First-principles data

Crystal & Symmetry & System & Method & Average nearest-neighbor distance [angstrom] & Minimum first-shell distance around Mn [angstrom] \\
\hline
MnAu2 & I4/mmm & +3% biaxial strain in the (001) plane, other dimensions held & PBEsol & 2.809 & 2.811 \\